First-principles data

Q: What does PBEsol on rescaled r²SCAN geometries give for a freestanding 0.47-nm-thick (110)-oriented thin film of Ta in Im3̄m, no. 229 (2 monolayers, 300 K, transport along [11̄1̄]) (remark: not checked against measurements)?
A: The ballistic conductance per width (Fermi level shifted by -0.2 eV) is 10.2 G₀/nm, the ballistic conductance per width (Fermi level shifted by -0.1 eV) is 10.5 G₀/nm, the ballistic conductance per width (Fermi level shifted by +0.1 eV) is 10.3 G₀/nm and the ballistic conductance per width (Fermi level shifted by +0.2 eV) is 9.78 G₀/nm.

Q: What does PBEsol on rescaled r²SCAN geometries give for a freestanding 1.02-nm-thick (001)-oriented thin film of AlTi in P4/mmm, no. 123 (indices of the four-atom cell, 5 atomic layers, both faces Al-terminated, 300 K, current along [100]) (remark: not checked against measurements)?
A: The ballistic conductance per width is 9.81 G₀/nm, the ballistic conductance per cross-sectional area is 0.752 ×10¹⁵ S/m², the ratio to the bulk's ballistic conductance per area is 0.841 and the ratio to the bulk's conductivity (at the same constant relaxation time) is 0.710.

Task: estimate the PBEsol on rescaled r²SCAN geometries result for a free-standing 0.8 nm thick (0001) film of MoP in P-6m2 (5 atomic layers, both faces P-terminated, 300 K, current along [11-20]) (remark: not checked against measurements).
Answer: ballistic conductance per width 8.52 G₀/nm, ballistic conductance per cross-sectional area 0.836 ×10¹⁵ S/m², ratio to the bulk's ballistic conductance per area 1.33 and ratio to the bulk's conductivity (at the same constant relaxation time) 0.576

Task: estimate the r²SCAN result for a freestanding 1.9-nm-thick (110)-oriented thin film of AlRu in Pm3̄m, no. 221 (thickness: 9 atomic layers, top-side adsorbate: ordered N at 7.9 atoms/nm², temperature: 300 K, transport direction: [001]) (remark: not checked against measurements).
Answer: ballistic conductance per width (Fermi level shifted by -0.2 eV) 26.4 G₀/nm, ballistic conductance per width (Fermi level shifted by -0.1 eV) 27.0 G₀/nm, ballistic conductance per width (Fermi level shifted by +0.1 eV) 22.5 G₀/nm and ballistic conductance per width (Fermi level shifted by +0.2 eV) 20.0 G₀/nm

Q: What does RPBE on rescaled r²SCAN geometries give for a freestanding 0.73-nm-thick (111)-oriented thin film of Mo in Im3̄m, no. 229 (thickness: 8 atomic layers, top-side adsorbate: ordered Cl at 5.8 atoms/nm², temperature: 300 K, transport direction: [101̄]) (remark: not checked against measurements)?
A: The ballistic conductance per width (Fermi level shifted by -0.2 eV) is 5.82 G₀/nm, the ballistic conductance per width (Fermi level shifted by -0.1 eV) is 6.10 G₀/nm, the ballistic conductance per width (Fermi level shifted by +0.1 eV) is 4.67 G₀/nm and the ballistic conductance per width (Fermi level shifted by +0.2 eV) is 2.99 G₀/nm.

Task: estimate the PBEsol + non-self-consistent spin-orbit coupling on rescaled r²SCAN geometries result for a freestanding 0.43-nm-thick (0001)-oriented thin film of Ru in P6₃/mmc, no. 194 (2 monolayers, 300 K, transport along [11̄00]) (remark: not checked against measurements).
Answer: ballistic conductance per width (Fermi level shifted by -0.2 eV) 9.66 G₀/nm, ballistic conductance per width (Fermi level shifted by -0.1 eV) 9.40 G₀/nm, ballistic conductance per width (Fermi level shifted by +0.1 eV) 9.08 G₀/nm and ballistic conductance per width (Fermi level shifted by +0.2 eV) 11.6 G₀/nm

Task: estimate the PBEsol on rescaled r²SCAN geometries result for a freestanding 1.1-nm-thick (111)-oriented thin film of Rh in Fm3̄m, no. 225 (5 monolayers, 300 K, transport along [101̄]) (remark: not checked against measurements; functionals differ widely on its moments).
Answer: ballistic conductance per width 26.9 G₀/nm, ballistic conductance per cross-sectional area 1.91 ×10¹⁵ S/m², ratio to the bulk's ballistic conductance per area 0.821 and ratio to the bulk's conductivity (at the same constant relaxation time) 0.669

Q: What does r²SCAN give for a freestanding 0.37-nm-thick (101)-oriented thin film of Al₂Cu in I4/mcm, no. 140 (6 atomic layers thick, terminated on each side by Al 0.34 Å above the next Cu plane before relaxation, current in the [11̄1̄] direction at 300 K) (remark: not checked against measurements)?
A: The ballistic conductance per width is 4.29 G₀/nm, the ballistic conductance per cross-sectional area is 0.889 ×10¹⁵ S/m², the ratio to the bulk's ballistic conductance per area is 0.931 and the ratio to the bulk's conductivity (at the same constant relaxation time) is 0.498.